First-principles data

- ordered W0.5Mo0.5N (#156), (11-20) surface plane, 4.4 Å slab: r2SCAN+rVV10 surface energy σ 1.71 J m-2
- C3Hf2Zr (#71), (001) surface plane, 9.8 Å slab: DFT (LDA) surface energy σ 4.09 J m-2
- ordered NiGe0.5Si0.5 (#11), (001) surface plane, 5.7 Å slab: DFT-PBEsol surface energy σ 1.60 J m-2
- Mo5Nb (#65), (010) surface plane, 8.9 Å slab: DFT-PBE (remark: doubtful: it includes the strain energy of another functional's geometry) surface energy σ 2.66 J m-2
- CuH2Li (#122), (110) surface plane, 6.0 Å slab: DFT-PBE surface energy σ 0.56 J m-2
- AlNb4Te8 (#216), (001) surface plane, 16.9 Å slab: DFT-PBE surface energy σ 0.25 J m-2
- Mo3Te3Tl (#176), (10-10) surface plane, 8.4 Å slab: DFT (LDA) (remark: doubtful: it includes the strain energy of another functional's geometry) surface energy σ 0.18 J m-2
- LuNi2B2C (I4/mmm), (100) surface, 6.9 Å film: PW91 (remark: doubtful: it includes the strain energy of another functional's geometry) surface energy σ 2.22 J m-2
- MnPtAs (F-43m), (110) surface, 8.4 Å film: MACE-MPA-0 (machine-learned potential) surface energy σ 1.00 J m-2
- MgCdSe2 (I-42d), (110) surface, 17.0 Å film: DFT-PBE (remark: doubtful: it includes the strain energy of another functional's geometry) surface energy σ 0.40 J m-2
- scheelite-type O4VY (#88), (001) surface plane, 5.7 Å slab: PET-MAD-S 1.6 (machine-learned potential) surface energy σ 0.81 J m-2
- IrTe2 (C2/m), (100) surface, 10.0 Å film: DFT-PBEsol surface energy σ 0.71 J m-2
- Si2Zr (#70), (001) surface plane, 6.7 Å slab: PET-OMAD-S (machine-learned potential) surface energy σ 1.75 J m-2
- Mo (#229), (110) surface plane, 6.7 Å slab: MEAM (force field) surface energy σ 2.84 J m-2 [lab value: Mo (bcc, Im-3m): mean surface energy = 2.2 J/m²]
- AlCdInO4 (#160), (11-20) surface plane, 8.4 Å slab: TPSS (remark: doubtful: it includes the strain energy of another functional's geometry) surface energy σ 0.81 J m-2
- InO3Sc (#12), (100) surface plane, 5.8 Å slab: CHGNet 0.3.0+D3(BJ) (machine-learned potential) surface energy σ 0.95 J m-2
- Co2Rh (#164), (10-10) surface plane, 8.9 Å slab: DFT-r2SCAN (remark: doubtful: it includes the strain energy of another functional's geometry) surface energy σ 2.05 J m-2
- GdPd3 (#221), (111) surface plane, 9.4 Å slab: DFT-PBE (remark: doubtful: it includes the strain energy of another functional's geometry) surface energy σ 1.26 J m-2
- GeSiTi (#15), (100) surface plane, 8.5 Å slab: DFT-PBEsol surface energy σ 1.80 J m-2
- CoPt (#12), (001) surface plane, 4.4 Å slab: MEAM (force field) surface energy σ 2.39 J m-2
- AlNbNi2 (#225), (110) surface plane, 4.2 Å slab: DFT (LDA) (remark: doubtful: it includes the strain energy of another functional's geometry) surface energy σ 2.45 J m-2
- CoPtSi2Ti2 (#11), (010) surface plane, 5.6 Å slab: DFT-PBE (remark: doubtful: it includes the strain energy of another functional's geometry) surface energy σ 2.49 J m-2
- rutile-type O2Si, (100) surface plane, 12.6 Å slab: BKS (force field) surface energy σ 3.04 J m-2 [lab value: O2Si (phase not stated): mean surface energy = 0.2577 J/m² (powder, filler surface in air, sum of dispersion and polar components, gravimetric wetting measurement)]
- NbSi4W (#12), (100) surface plane, 4.0 Å slab: PET-OMAD-S (machine-learned potential) surface energy σ 2.21 J m-2
- zinc-blende MgSe (F-43m), (110) surface, 12.6 Å film: PET-OMAD-S (machine-learned potential) surface energy σ 0.48 J m-2
- ordered WGe0.5Si1.5 (#38), (010) surface plane, 9.2 Å slab: DFT-PBE surface energy σ 2.05 J m-2
- ScInN2 (P4/mmm), (110) surface, 4.6 Å film: SevenNet-0 (machine-learned potential) surface energy σ 0.81 J m-2
- ordered Mg0.75Zn0.25O (#12), (010) surface plane, 7.6 Å slab: PBE+D3(BJ) (remark: doubtful: it includes the strain energy of another functional's geometry) surface energy σ 2.46 J m-2
- Ag (#166), (11-20) surface plane, 7.1 Å slab: LDA (VWN) (remark: doubtful: it includes the strain energy of another functional's geometry) surface energy σ 1.37 J m-2 [lab value: Ag (Fm-3m): mean surface energy = 1.13 J/m² (solid-vapor)]
- LiPS3 (#12), (110) surface plane, 5.6 Å slab: MACE-MPA-0 (machine-learned potential) surface energy σ 0.03 J m-2
- zinc-blende InP, (110) surface plane, 6.2 Å slab: PET-OMat-S (machine-learned potential) surface energy σ 0.62 J m-2 [lab value: surface energy = 0.86 J/m² (single crystal, (110) face, indentation bend fracture)]
- inverse Heusler Mn2RuSi (F-43m), (110) surface, 4.1 Å film: DFT-PBEsol (remark: doubtful: it includes the strain energy of another functional's geometry) surface energy σ 2.82 J m-2